Relaxed structures from a DFT study of the L10 TiAl(101) / 2.9 O atoms per nm² / L10 TiAl(101) junction

They can include metastable forms and reference structures, such as a clean host or a free molecule. Learned potentials proposed many of the starting structures, and made any amorphous part.

The stack (Al50O2Ti50), relaxed in r2SCAN under constraints:
102
Lattice="7.4861 0 0 -3.0761 9.2798 0 0 0 34" pbc="T T F"
Ti 4.132 0.443 6.5
Al 6.819 1.371 6.5
Ti 2.02 2.299 6.5
Al 4.707 3.227 6.5
Ti -0.093 4.155 6.5
Al 2.594 5.083 6.5
Ti 5.281 6.011 6.5
Al 0.482 6.939 6.5
Ti 3.169 7.867 6.5
Al -1.631 8.795 6.5
Al 5.763 0.169 8.812
Ti 0.964 1.097 8.812
Al 3.65 2.025 8.812
Ti 6.337 2.953 8.812
Al 1.538 3.881 8.812
Ti 4.225 4.809 8.812
Al -0.574 5.737 8.812
Ti 2.112 6.665 8.812
Al 4.799 7.593 8.812
Ti 0 8.521 8.812
Al 2.593 0.809 11.134
Ti 5.271 1.746 11.121
Al 0.475 2.671 11.116
Ti 3.152 3.593 11.116
Al 5.847 4.532 11.124
Ti 1.051 5.45 11.111
Al 3.742 6.386 11.122
Ti -1.049 7.313 11.125
Al 1.631 8.244 11.127
Ti 4.32 9.176 11.123
Al 6.918 1.457 13.421
Ti 2.111 2.402 13.411
Al 4.789 3.318 13.429
Ti 0.011 4.271 13.434
Al 2.677 5.178 13.438
Al 0.566 7.063 13.424
Ti 4.232 0.553 13.464
Ti 5.366 6.128 13.469
Ti 3.292 7.982 13.458
Al -1.54 8.876 13.479
Ti 1.029 1.18 15.737
Ti 6.426 3.03 15.657
Ti 4.291 4.847 15.692
Al -0.493 5.872 15.676
Ti 2.134 6.714 15.688
Al 5.829 0.257 15.777
Al 3.746 2.088 15.752
Al 1.616 3.933 15.773
Ti 4.844 7.7 15.774
Ti 0.047 8.609 15.842
O 3.744 6.407 16.934
O 5.902 4.532 16.95
Al 4.231 0.554 18.125
Al 6.926 1.457 18.073
Ti 2.204 2.319 18.12
Al 0.56 6.965 18.103
Ti 3.118 7.965 18.147
Al -1.607 8.895 18.1
Al 4.834 3.265 18.171
Ti 0.05 4.165 18.159
Al 2.662 5.103 18.182
Ti 5.368 6.116 18.163
Al 5.85 0.248 20.431
Ti 0.998 1.165 20.43
Al 3.73 2.09 20.447
Al 1.643 3.917 20.442
Ti 4.324 4.85 20.399
Al -0.47 5.821 20.4
Ti 2.204 6.696 20.423
Al 4.88 7.683 20.409
Ti 0.097 8.604 20.363
Ti 6.457 3.065 20.466
Al 2.682 0.886 22.723
Ti 5.363 1.808 22.702
Al 0.576 2.738 22.748
Al 5.938 4.611 22.744
Ti 1.127 5.514 22.733
Al 3.835 6.458 22.73
Ti -0.952 7.401 22.723
Al 1.718 8.308 22.722
Ti 3.26 3.68 22.758
Ti 4.413 9.238 22.752
Ti 4.312 0.611 25.044
Al -0.488 1.539 25.044
Ti 2.199 2.467 25.044
Al 4.886 3.395 25.044
Ti 0.087 4.323 25.044
Al 2.774 5.25 25.044
Ti -2.026 6.178 25.044
Al 0.661 7.106 25.044
Ti 3.348 8.034 25.044
Al -1.451 8.962 25.044
Al 5.942 0.336 27.356
Ti 1.143 1.264 27.356
Al 3.83 2.192 27.356
Ti -0.97 3.12 27.356
Al 1.717 4.048 27.356
Ti 4.404 4.976 27.356
Al -0.395 5.904 27.356
Ti 2.292 6.832 27.356
Al -2.508 7.76 27.356
Ti 0.179 8.688 27.356

The stack (Al50O2Ti50), relaxed in r2SCAN under constraints:
102
Lattice="7.4861 0 0 -3.0761 9.2798 0 0 0 34" pbc="T T F"
Ti 4.132 0.443 6.5
Al 6.819 1.371 6.5
Ti 2.02 2.299 6.5
Al 4.707 3.227 6.5
Ti -0.093 4.155 6.5
Al 2.594 5.083 6.5
Ti 5.281 6.011 6.5
Al 0.482 6.939 6.5
Ti 3.169 7.867 6.5
Al -1.631 8.795 6.5
Al 5.763 0.169 8.812
Ti 0.964 1.097 8.812
Al 3.65 2.025 8.812
Ti 6.337 2.953 8.812
Al 1.538 3.881 8.812
Ti 4.225 4.809 8.812
Al -0.574 5.737 8.812
Ti 2.112 6.665 8.812
Al 4.799 7.593 8.812
Ti 0 8.521 8.812
Al 2.593 0.823 11.136
Ti 5.277 1.758 11.1
Al 0.488 2.678 11.132
Ti 3.156 3.592 11.134
Al 5.854 4.533 11.126
Ti 1.068 5.474 11.125
Al 3.746 6.378 11.11
Ti -1.064 7.304 11.104
Al 1.625 8.252 11.111
Ti 4.325 9.175 11.152
Ti 4.283 0.545 13.431
Al 6.931 1.483 13.399
Ti -0.001 4.294 13.432
Al 2.675 5.165 13.433
Ti 5.355 6.142 13.445
Al 0.559 7.07 13.435
Ti 3.237 7.92 13.388
Al -1.543 8.891 13.424
Ti 2.119 2.389 13.506
Al 4.818 3.317 13.455
Al 5.897 0.276 15.683
Al 1.032 1.154 15.726
Al 3.798 2.101 15.74
Ti -0.941 2.997 15.697
Ti 4.286 4.841 15.682
Al -0.456 5.906 15.691
Ti 2.21 6.807 15.689
Ti 0.048 8.726 15.71
Al 1.611 4.046 15.769
Al 4.867 7.666 15.788
O 1.65 8.327 16.935
O 5.81 4.453 16.967
Ti 2.119 2.391 17.973
Al 6.952 1.468 18.088
Ti 0.005 4.301 18.145
Al 2.671 5.197 18.071
Ti 5.411 6.15 18.133
Ti 0.571 7.058 18.108
Al -1.537 8.907 18.089
Ti 4.291 0.634 18.151
Al 4.76 3.335 18.181
Ti 3.261 7.968 18.175
Al 5.842 0.265 20.428
Ti 1.039 1.192 20.385
Al 3.708 2.124 20.426
Ti 6.393 3.027 20.408
Al 1.634 3.962 20.393
Ti 4.315 4.921 20.427
Al -0.478 5.841 20.399
Ti 2.161 6.727 20.404
Al 4.887 7.698 20.436
Ti 0.069 8.581 20.395
Ti 7.478 0.002 22.737
Al 2.675 0.915 22.722
Ti 5.369 1.851 22.746
Al 0.566 2.771 22.723
Ti 3.248 3.696 22.719
Al 5.941 4.629 22.728
Ti 1.141 5.549 22.739
Al 3.823 6.489 22.734
Ti -0.982 7.408 22.734
Al 1.71 8.341 22.732
Ti 4.303 0.638 25.041
Al -0.496 1.566 25.041
Ti 2.191 2.494 25.041
Al 4.878 3.422 25.041
Ti 0.078 4.35 25.041
Al 2.765 5.277 25.041
Ti -2.034 6.205 25.041
Al 0.653 7.133 25.041
Ti 3.34 8.061 25.041
Al -1.46 8.989 25.041
Al 5.934 0.363 27.353
Ti 1.135 1.291 27.353
Al 3.821 2.219 27.353
Ti -0.978 3.147 27.353
Al 1.709 4.075 27.353
Ti 4.396 5.003 27.353
Al -0.403 5.931 27.353
Ti 2.283 6.859 27.353
Al -2.516 7.787 27.353
Ti 0.171 8.715 27.353

The stack (Al50O2Ti50), relaxed in r2SCAN under constraints:
102
Lattice="7.4861 0 0 -3.0761 9.2798 0 0 0 34" pbc="T T F"
Ti 4.132 0.443 6.5
Al 6.819 1.371 6.5
Ti 2.02 2.299 6.5
Al 4.707 3.227 6.5
Ti -0.093 4.155 6.5
Al 2.594 5.083 6.5
Ti 5.281 6.011 6.5
Al 0.482 6.939 6.5
Ti 3.169 7.867 6.5
Al -1.631 8.795 6.5
Al 5.763 0.169 8.812
Ti 0.964 1.097 8.812
Al 3.65 2.025 8.812
Ti 6.337 2.953 8.812
Al 1.538 3.881 8.812
Ti 4.225 4.809 8.812
Al -0.574 5.737 8.812
Ti 2.112 6.665 8.812
Al 4.799 7.593 8.812
Ti 0 8.521 8.812
Al 2.593 0.816 11.122
Ti 5.285 1.75 11.118
Al 0.48 2.669 11.119
Ti 3.162 3.609 11.114
Al 5.848 4.528 11.125
Ti 1.055 5.462 11.134
Al 3.737 6.387 11.13
Ti -1.065 7.306 11.107
Al 1.628 8.243 11.131
Ti 4.312 9.156 11.116
Al 6.902 1.459 13.417
Ti 2.142 2.43 13.449
Ti -0.012 4.236 13.426
Ti 5.396 6.13 13.445
Al 0.596 7.033 13.427
Al -1.539 8.892 13.425
Ti 4.234 0.576 13.458
Al 4.781 3.316 13.454
Al 2.669 5.195 13.46
Ti 3.264 7.965 13.468
Ti 1.042 1.188 15.678
Ti 3.732 2.098 15.745
Ti 6.378 3.006 15.72
Ti 4.298 4.856 15.708
Al -0.458 5.821 15.672
Ti 0.012 8.523 15.701
Al 5.84 0.25 15.764
Al 1.632 3.959 15.783
Al 4.836 7.688 15.765
Ti 2.184 6.765 15.88
O 2.653 0.829 16.918
O -1.507 4.703 16.886
Ti 4.255 0.43 18.143
Al 6.921 1.49 18.065
Al 2.691 5.11 18.084
Al 0.505 7.055 18.113
Al 3.27 8.001 18.127
Ti 2.092 2.349 18.164
Al 4.759 3.25 18.162
Ti 0.016 4.315 18.171
Ti 5.243 6.159 18.156
Al -1.595 8.879 18.17
Ti 2.184 6.767 20.347
Al 5.845 0.265 20.429
Al 3.743 2.086 20.418
Ti 6.433 3.013 20.408
Al 1.627 3.99 20.42
Ti 4.303 4.861 20.421
Al -0.516 5.838 20.398
Ti 0.019 8.611 20.422
Ti 1.065 1.235 20.465
Al 4.857 7.672 20.454
Al 2.677 0.903 22.742
Ti 5.366 1.851 22.749
Al 0.555 2.778 22.743
Ti 3.234 3.681 22.728
Al 5.934 4.623 22.727
Ti 1.146 5.563 22.719
Al 3.814 6.477 22.721
Al 1.708 8.332 22.717
Ti 4.387 9.259 22.701
Ti -0.976 7.397 22.753
Ti 4.301 0.634 25.04
Al -0.498 1.562 25.04
Ti 2.189 2.49 25.04
Al 4.876 3.418 25.04
Ti 0.076 4.346 25.04
Al 2.763 5.274 25.04
Ti -2.036 6.202 25.04
Al 0.651 7.13 25.04
Ti 3.338 8.058 25.04
Al -1.462 8.986 25.04
Al 5.932 0.36 27.353
Ti 1.133 1.288 27.353
Al 3.82 2.216 27.353
Ti -0.98 3.144 27.353
Al 1.707 4.072 27.353
Ti 4.394 5 27.353
Al -0.405 5.928 27.353
Ti 2.281 6.856 27.353
Al -2.518 7.784 27.353
Ti 0.169 8.712 27.353

The stack (Al50O2Ti50), relaxed in r2SCAN under constraints:
102
Lattice="7.4861 0 0 -3.0761 9.2798 0 0 0 34" pbc="T T F"
Ti 4.132 0.443 6.5
Al 6.819 1.371 6.5
Ti 2.02 2.299 6.5
Al 4.707 3.227 6.5
Ti -0.093 4.155 6.5
Al 2.594 5.083 6.5
Ti 5.281 6.011 6.5
Al 0.482 6.939 6.5
Ti 3.169 7.867 6.5
Al -1.631 8.795 6.5
Al 5.763 0.169 8.812
Ti 0.964 1.097 8.812
Al 3.65 2.025 8.812
Ti 6.337 2.953 8.812
Al 1.538 3.881 8.812
Ti 4.225 4.809 8.812
Al -0.574 5.737 8.812
Ti 2.112 6.665 8.812
Al 4.799 7.593 8.812
Ti 0 8.521 8.812
Al 2.593 0.821 11.12
Ti 5.275 1.749 11.119
Al 0.484 2.684 11.12
Ti 3.177 3.61 11.133
Al 5.855 4.537 11.13
Ti 1.054 5.465 11.112
Al 3.744 6.392 11.127
Ti -1.06 7.315 11.12
Al 1.631 8.249 11.123
Ti 4.315 9.177 11.125
Ti 4.237 0.572 13.435
Al 6.927 1.497 13.432
Ti 2.118 2.394 13.431
Ti 0.029 4.279 13.437
Al 2.714 5.195 13.428
Al 0.577 7.049 13.435
Ti 3.264 7.986 13.444
Al -1.544 8.904 13.43
Al 4.798 3.352 13.467
Ti 5.376 6.128 13.45
Al 5.929 0.342 15.681
Ti 1.094 1.218 15.739
Ti 6.45 3.072 15.721
Al 1.673 4.012 15.669
Al -0.517 5.859 15.734
Ti 2.159 6.727 15.703
Ti 0.123 8.636 15.676
Al 3.764 2.152 15.782
Al 4.912 7.715 15.752
Ti 4.327 4.985 15.864
O 0.562 2.813 16.945
O 1.583 8.143 17.052
Ti 4.277 0.604 18.112
Ti 6.904 1.478 18.099
Al 4.8 3.358 18.104
Ti -0.098 4.389 18.145
Al 2.708 5.207 18.133
Al 5.36 6.166 18.117
Al 0.499 7.018 18.115
Ti 3.367 7.958 18.104
Al -1.514 8.963 18.069
Ti 2.165 2.478 18.188
Ti -1.019 7.361 20.332
Ti 7.466 0.022 20.387
Al 2.647 0.874 20.437
Ti 5.344 1.887 20.375
Al 0.501 2.765 20.429
Ti 1.142 5.564 20.4
Al 1.691 8.329 20.447
Ti 3.179 3.651 20.501
Al 5.879 4.608 20.461
Al 3.775 6.467 20.455
Al 5.8 0.238 22.735
Ti 1.022 1.191 22.747
Ti 4.259 4.887 22.737
Al -0.544 5.81 22.726
Al 4.833 7.673 22.726
Ti 0.022 8.573 22.739
Al 3.695 2.082 22.755
Ti 6.367 3.019 22.769
Al 1.558 3.963 22.752
Ti 2.134 6.735 22.769
Ti 4.165 0.518 25.057
Al 6.852 1.446 25.057
Ti 2.052 2.374 25.057
Al 4.739 3.302 25.057
Ti -0.06 4.23 25.057
Al 2.627 5.158 25.057
Ti 5.314 6.086 25.057
Al 0.514 7.014 25.057
Ti 3.201 7.942 25.057
Al -1.598 8.87 25.057
Al 2.534 0.792 27.369
Ti 5.221 1.72 27.369
Al 0.422 2.648 27.369
Ti 3.109 3.576 27.369
Al 5.795 4.504 27.369
Ti 0.996 5.432 27.369
Al 3.683 6.36 27.369
Ti -1.116 7.288 27.369
Al 1.571 8.216 27.369
Ti 4.257 9.144 27.369

The stack (Al49O2Ti49), relaxed in r2SCAN under constraints:
100
Lattice="7.4861 0 0 -3.0761 9.2798 0 0 0 34" pbc="T T F"
Ti 4.132 0.443 6.5
Al 6.819 1.371 6.5
Ti 2.02 2.299 6.5
Al 4.707 3.227 6.5
Ti -0.093 4.155 6.5
Al 2.594 5.083 6.5
Ti 5.281 6.011 6.5
Al 0.482 6.939 6.5
Ti 3.169 7.867 6.5
Al -1.631 8.795 6.5
Al 5.763 0.169 8.812
Ti 0.964 1.097 8.812
Al 3.65 2.025 8.812
Ti 6.337 2.953 8.812
Al 1.538 3.881 8.812
Ti 4.225 4.809 8.812
Al -0.574 5.737 8.812
Ti 2.112 6.665 8.812
Al 4.799 7.593 8.812
Ti 0 8.521 8.812
Al 2.585 0.842 11.124
Ti 5.29 1.751 11.091
Ti 3.178 3.624 11.124
Al 5.87 4.528 11.127
Ti 1.041 5.442 11.104
Al 3.731 6.402 11.127
Ti -1.044 7.333 11.135
Al 1.641 8.237 11.123
Ti 4.3 9.158 11.092
Al 0.49 2.674 11.153
Ti 4.215 0.529 13.371
Al 6.924 1.491 13.426
Al 4.826 3.298 13.419
Al 2.676 5.23 13.434
Ti 5.35 6.085 13.386
Al 0.585 7.043 13.413
Al -1.536 8.918 13.409
Ti 2.185 2.448 13.483
Ti -0.009 4.269 13.48
Ti 3.298 8.051 13.482
Ti 4.371 4.842 15.644
Ti 1.054 1.179 15.69
Al 1.642 4.032 15.728
Al -0.453 5.888 15.715
Ti 2.176 6.872 15.736
Al 4.907 7.695 15.729
Al 0.155 8.715 15.655
Ti 5.188 1.583 15.768
O -0.508 1.654 16.891
O 4.967 3.387 16.875
Ti -0.902 7.477 17.944
Al 2.751 0.952 18.002
Ti 3.233 3.709 17.998
Ti 1.16 5.58 18.049
Al 3.852 6.504 18.004
Al 1.723 8.452 18.014
Ti 4.381 9.276 18.023
Al 0.602 2.829 18.067
Al -1.492 4.695 18.079
Ti 5.461 1.976 18.249
Ti 1.067 1.237 20.333
Ti 4.342 4.938 20.322
Al -0.449 5.91 20.348
Al 4.926 7.717 20.318
Ti 0.116 8.668 20.336
Al 5.887 0.292 20.366
Al 3.734 2.172 20.362
Ti -0.984 3.149 20.371
Al 1.673 4.033 20.363
Ti 2.254 6.823 20.356
Ti 5.394 6.149 22.644
Ti 4.235 0.569 22.669
Al 6.93 1.506 22.667
Ti 2.125 2.43 22.662
Al 4.815 3.365 22.665
Ti 0.027 4.3 22.682
Al 2.711 5.219 22.656
Al 0.595 7.078 22.655
Ti 3.278 7.997 22.658
Al -1.522 8.928 22.651
Al 2.609 0.85 24.97
Ti 5.296 1.778 24.97
Al 0.497 2.706 24.97
Ti 3.184 3.634 24.97
Al 5.87 4.562 24.97
Ti 1.071 5.49 24.97
Al 3.758 6.418 24.97
Ti -1.041 7.346 24.97
Al 1.645 8.274 24.97
Ti 4.332 9.202 24.97
Al 5.778 0.196 27.282
Ti 0.979 1.124 27.282
Al 3.665 2.052 27.282
Ti 6.352 2.98 27.282
Al 1.553 3.908 27.282
Ti 4.24 4.836 27.282
Al -0.56 5.764 27.282
Ti 2.127 6.692 27.282
Al 4.814 7.62 27.282
Ti 0.015 8.548 27.282

The stack (Al50O2Ti50, net moment 16.1 μB), relaxed in r2SCAN under constraints:
102
Lattice="7.4861 0 0 -3.0761 9.2798 0 0 0 34" pbc="T T F"
Ti 4.132 0.443 6.5
Al 6.819 1.371 6.5
Ti 2.02 2.299 6.5
Al 4.707 3.227 6.5
Ti -0.093 4.155 6.5
Al 2.594 5.083 6.5
Ti 5.281 6.011 6.5
Al 0.482 6.939 6.5
Ti 3.169 7.867 6.5
Al -1.631 8.795 6.5
Al 5.763 0.169 8.812
Ti 0.964 1.097 8.812
Al 3.65 2.025 8.812
Ti 6.337 2.953 8.812
Al 1.538 3.881 8.812
Ti 4.225 4.809 8.812
Al -0.574 5.737 8.812
Ti 2.112 6.665 8.812
Al 4.799 7.593 8.812
Ti 0 8.521 8.812
Al 2.582 0.807 11.114
Ti 5.271 1.748 11.104
Al 0.467 2.675 11.117
Ti 3.155 3.599 11.128
Al 5.853 4.531 11.131
Al 3.751 6.378 11.136
Al 1.628 8.233 11.097
Ti 4.319 9.169 11.113
Ti 1.072 5.475 11.169
Ti -1.044 7.317 11.153
Ti 4.226 0.579 13.412
Al 6.879 1.447 13.41
Ti 2.095 2.393 13.43
Al 4.78 3.332 13.438
Al 0.507 6.97 13.422
Ti 3.298 7.956 13.43
Al -1.566 8.867 13.418
Ti 0.009 4.277 13.463
Al 2.695 5.148 13.488
Ti 5.385 6.097 13.481
O 1.556 8.153 14.561
Ti 0.988 1.12 15.667
Ti 6.373 2.989 15.675
Ti 5.754 0.177 15.781
Al 3.665 2.07 15.754
Al 1.572 3.909 15.776
Ti 4.288 4.82 15.847
Al -0.56 5.751 15.81
Al 4.822 7.594 15.801
Ti -0.011 8.616 15.846
Ti 2.129 6.673 15.926
O 6.862 1.411 16.946
Al 2.588 0.806 18.135
Ti 5.2 1.837 18.138
Ti 0.491 2.675 18.063
Al 3.126 3.645 18.105
Al 5.862 4.541 18.131
Al 1.625 8.248 18.146
Al 1.058 5.418 18.15
Al 3.772 6.375 18.17
Ti -0.997 7.248 18.15
Ti 4.31 9.084 18.159
Ti 4.229 0.475 20.448
Al 6.927 1.492 20.427
Ti 2.128 2.378 20.35
Ti -0.059 4.244 20.36
Al -1.52 8.895 20.434
Al 4.786 3.335 20.45
Al 2.692 5.188 20.486
Ti 5.364 6.15 20.503
Al 0.589 7.014 20.454
Ti 3.296 7.967 20.505
Ti 1.083 1.212 22.746
Al 3.764 2.141 22.748
Al 1.652 3.996 22.733
Al 5.88 0.302 22.767
Ti 6.457 3.074 22.768
Ti 4.344 4.924 22.774
Al -0.45 5.842 22.759
Ti 2.235 6.796 22.781
Al 4.921 7.713 22.785
Ti 0.112 8.628 22.772
Ti 0.028 0.014 25.074
Al 2.715 0.942 25.074
Ti 5.402 1.87 25.074
Al 0.603 2.798 25.074
Ti 3.289 3.726 25.074
Al -1.51 4.654 25.074
Ti 1.177 5.582 25.074
Al 3.864 6.51 25.074
Ti -0.936 7.438 25.074
Al 1.751 8.366 25.074
Ti 4.346 0.668 27.386
Al -0.454 1.596 27.386
Ti 2.233 2.524 27.386
Al 4.92 3.452 27.386
Ti 0.121 4.38 27.386
Al 2.808 5.308 27.386
Ti -1.992 6.236 27.386
Al 0.695 7.163 27.386
Ti 3.382 8.091 27.386
Al -1.417 9.019 27.386

The stack (Al50O2Ti50, net moment 1.1 μB), relaxed in r2SCAN under constraints:
102
Lattice="7.4861 0 0 -3.0761 9.2798 0 0 0 34" pbc="T T F"
Ti 4.132 0.443 6.5
Al 6.819 1.371 6.5
Ti 2.02 2.299 6.5
Al 4.707 3.227 6.5
Ti -0.093 4.155 6.5
Al 2.594 5.083 6.5
Ti 5.281 6.011 6.5
Al 0.482 6.939 6.5
Ti 3.169 7.867 6.5
Al -1.631 8.795 6.5
Al 5.763 0.169 8.812
Ti 0.964 1.097 8.812
Al 3.65 2.025 8.812
Ti 6.337 2.953 8.812
Al 1.538 3.881 8.812
Ti 4.225 4.809 8.812
Al -0.574 5.737 8.812
Ti 2.112 6.665 8.812
Al 4.799 7.593 8.812
Ti 0 8.521 8.812
Al 2.589 0.82 11.138
Ti 5.273 1.753 11.104
Al 0.484 2.674 11.131
Ti 3.149 3.584 11.142
Al 5.848 4.526 11.124
Ti 1.063 5.468 11.126
Al 3.741 6.371 11.109
Ti -1.067 7.301 11.11
Al 1.622 8.249 11.11
Ti 4.317 9.169 11.158
Ti 4.285 0.547 13.433
Al 6.933 1.485 13.401
Ti -0.001 4.298 13.434
Al 2.674 5.169 13.436
Ti 5.357 6.142 13.447
Al 0.564 7.074 13.44
Ti 3.241 7.924 13.39
Al -1.54 8.895 13.43
Ti 2.12 2.393 13.512
Al 4.816 3.317 13.458
Al 5.904 0.287 15.687
Al 1.037 1.162 15.731
Al 3.805 2.11 15.744
Ti -0.935 3.009 15.694
Ti 4.292 4.852 15.685
Al -0.449 5.916 15.697
Ti 2.215 6.816 15.692
Ti 0.058 8.739 15.714
Al 1.617 4.058 15.773
Al 4.876 7.675 15.79
O 1.661 8.338 16.939
O 5.815 4.464 16.97
Ti 2.13 2.405 17.978
Al 6.962 1.48 18.09
Al 2.677 5.211 18.073
Ti 5.412 6.158 18.14
Ti 0.576 7.073 18.11
Al -1.525 8.921 18.092
Ti 4.296 0.642 18.159
Al 4.766 3.345 18.183
Ti 0.008 4.305 18.15
Ti 3.274 7.977 18.179
Al 5.866 0.287 20.431
Ti 1.062 1.219 20.383
Al 3.725 2.143 20.428
Ti 6.413 3.052 20.411
Al 1.653 3.983 20.392
Ti 4.334 4.95 20.431
Al -0.463 5.864 20.399
Ti 2.175 6.752 20.411
Al 4.903 7.727 20.442
Ti 0.091 8.606 20.404
Ti 0.032 0.047 22.741
Al 2.706 0.951 22.73
Ti 5.405 1.887 22.749
Al 0.597 2.807 22.728
Ti 3.284 3.735 22.722
Al -1.511 4.667 22.736
Ti 1.173 5.591 22.74
Al 3.859 6.531 22.743
Ti -0.953 7.446 22.737
Al 1.744 8.385 22.739
Ti 4.339 0.679 25.05
Al -0.46 1.607 25.05
Ti 2.227 2.535 25.05
Al 4.914 3.463 25.05
Ti 0.114 4.391 25.05
Al 2.801 5.319 25.05
Ti -1.998 6.247 25.05
Al 0.689 7.175 25.05
Ti 3.376 8.103 25.05
Al -1.424 9.031 25.05
Al 5.97 0.405 27.362
Ti 1.171 1.333 27.362
Al 3.857 2.261 27.362
Ti -0.942 3.189 27.362
Al 1.745 4.117 27.362
Ti 4.432 5.045 27.362
Al -0.367 5.973 27.362
Ti 2.319 6.901 27.362
Al -2.48 7.828 27.362
Ti 0.207 8.756 27.362

The stack (Al50O2Ti50, net moment 1.1 μB), relaxed in r2SCAN under constraints:
102
Lattice="7.4861 0 0 -3.0761 9.2798 0 0 0 34" pbc="T T F"
Ti 4.132 0.443 6.5
Al 6.819 1.371 6.5
Ti 2.02 2.299 6.5
Al 4.707 3.227 6.5
Ti -0.093 4.155 6.5
Al 2.594 5.083 6.5
Ti 5.281 6.011 6.5
Al 0.482 6.939 6.5
Ti 3.169 7.867 6.5
Al -1.631 8.795 6.5
Al 5.763 0.169 8.812
Ti 0.964 1.097 8.812
Al 3.65 2.025 8.812
Ti 6.337 2.953 8.812
Al 1.538 3.881 8.812
Ti 4.225 4.809 8.812
Al -0.574 5.737 8.812
Ti 2.112 6.665 8.812
Al 4.799 7.593 8.812
Ti 0 8.521 8.812
Al 2.594 0.814 11.123
Ti 5.291 1.752 11.125
Al 0.479 2.668 11.119
Ti 3.165 3.608 11.122
Al 5.849 4.531 11.126
Ti 1.054 5.463 11.139
Al 3.741 6.391 11.134
Ti -1.066 7.312 11.113
Al 1.632 8.247 11.132
Ti 4.307 9.152 11.121
Al 6.92 1.47 13.42
Ti 0.004 4.248 13.431
Al 0.612 7.054 13.434
Al -1.529 8.911 13.431
Ti 4.246 0.592 13.458
Ti 2.162 2.445 13.451
Al 4.8 3.334 13.463
Al 2.684 5.214 13.47
Ti 5.411 6.146 13.451
Ti 3.276 7.979 13.478
Ti 1.063 1.22 15.683
Ti 6.41 3.039 15.722
Ti 4.328 4.891 15.712
Al -0.43 5.852 15.679
Ti 0.04 8.555 15.703
Al 5.861 0.275 15.77
Ti 3.761 2.123 15.751
Al 1.66 3.986 15.789
Al 4.861 7.717 15.772
Ti 2.207 6.792 15.884
O 2.676 0.859 16.923
O -1.479 4.733 16.892
Ti 4.279 0.457 18.148
Al 6.947 1.521 18.073
Al 2.719 5.139 18.089
Al 0.532 7.086 18.118
Al 3.3 8.034 18.131
Ti 2.122 2.381 18.17
Al 4.786 3.281 18.165
Ti 0.044 4.344 18.177
Ti 5.271 6.188 18.168
Al -1.567 8.91 18.175
Ti 2.217 6.804 20.35
Al 5.877 0.302 20.432
Al 3.773 2.123 20.422
Ti 6.467 3.055 20.415
Al 1.663 4.028 20.426
Ti 4.338 4.899 20.428
Al -0.479 5.88 20.404
Ti 0.052 8.65 20.429
Ti 1.096 1.273 20.471
Al 4.89 7.711 20.461
Ti 0.02 0.029 22.703
Ti 3.274 3.73 22.736
Al -1.51 4.671 22.738
Ti 1.188 5.613 22.719
Al 3.854 6.524 22.731
Al 1.748 8.377 22.724
Al 2.716 0.949 22.752
Ti 5.404 1.896 22.753
Al 0.596 2.827 22.753
Ti -0.936 7.445 22.758
Ti 4.338 0.678 25.05
Al -0.461 1.606 25.05
Ti 2.226 2.534 25.05
Al 4.913 3.462 25.05
Ti 0.114 4.39 25.05
Al 2.8 5.318 25.05
Ti -1.999 6.246 25.05
Al 0.688 7.174 25.05
Ti 3.375 8.102 25.05
Al -1.424 9.03 25.05
Al 5.969 0.404 27.362
Ti 1.17 1.332 27.362
Al 3.857 2.26 27.362
Ti -0.943 3.188 27.362
Al 1.744 4.116 27.362
Ti 4.431 5.044 27.362
Al -0.368 5.972 27.362
Ti 2.319 6.9 27.362
Al -2.481 7.828 27.362
Ti 0.206 8.756 27.362

One of the parted halves (Al24O2Ti26), relaxed in r2SCAN with the first 20 atoms held:
52
Lattice="7.4861 0 0 -3.0761 9.2798 0 0 0 34" pbc="T T F"
Ti 4.132 0.443 6.5
Al 6.819 1.371 6.5
Ti 2.02 2.299 6.5
Al 4.707 3.227 6.5
Ti -0.093 4.155 6.5
Al 2.594 5.083 6.5
Ti 5.281 6.011 6.5
Al 0.482 6.939 6.5
Ti 3.169 7.867 6.5
Al -1.631 8.795 6.5
Al 5.763 0.169 8.812
Ti 0.964 1.097 8.812
Al 3.65 2.025 8.812
Ti 6.337 2.953 8.812
Al 1.538 3.881 8.812
Ti 4.225 4.809 8.812
Al -0.574 5.737 8.812
Ti 2.112 6.665 8.812
Al 4.799 7.593 8.812
Ti 0 8.521 8.812
Al 2.605 0.822 11.113
Ti 5.282 1.755 11.128
Al 0.476 2.675 11.114
Ti 3.172 3.616 11.124
Al 5.856 4.536 11.12
Ti 1.049 5.454 11.106
Al 3.738 6.404 11.13
Ti -1.049 7.314 11.114
Al 1.638 8.241 11.13
Ti 4.328 9.184 11.128
Ti 2.095 2.399 13.386
Ti 0.027 4.273 13.422
Al 2.696 5.199 13.447
Ti 5.382 6.119 13.431
Al 0.58 7.037 13.432
Al -1.527 8.894 13.431
Ti 4.248 0.551 13.454
Al 6.893 1.468 13.479
Al 4.798 3.338 13.456
Ti 3.282 8.019 13.487
Ti 1.045 1.225 15.674
Al 3.739 2.146 15.659
Ti -1.007 3.107 15.714
Ti 2.15 6.757 15.747
Al -2.56 7.751 15.715
Ti 0.094 8.565 15.73
Al 1.72 4 15.759
Ti 4.368 4.923 15.766
Al -0.497 5.826 15.796
Ti 5.853 0.305 15.892
O 5.933 4.626 16.791
O 1.685 8.301 16.771
